Simulation summary

orthorhombic Sn$_3$S (space group Pmm2) | DFT-HSE06 | theoretical bandgap 0.00 eV
orthorhombic Ba$_6$AsS$_4$ (space group Cmcm) | DFT-HSE06 | theoretical bandgap 0.00 eV
tetragonal Tl$_2$TiBr$_5$Cl (space group I4mm) | DFT-HSE06 | theoretical bandgap 2.45 eV
Na3CuSnSe4 (space group P21/c) | r²SCAN+rVV10 | theoretical bandgap 1.08 eV; vs experimental value: Na3CuSnSe4 (phase not stated): band gap 2.07 eV (single crystal)
tetragonal Cs$_2$KMnF$_6$ (space group I4/mmm) | GW (G₀W₀@r²SCAN) | theoretical bandgap 4.95 eV
monoclinic Na$_3$PuCl$_8$ (space group P2) | r²SCAN+U | theoretical bandgap 1.38 eV
Cs2Sr2BiSb (space group P4mm) | DFT-HSE06 | theoretical bandgap 1.62 eV
Be2(AsO4)(OH)·2H2O (space group P21/c) | r²SCAN+rVV10 | theoretical bandgap 5.36 eV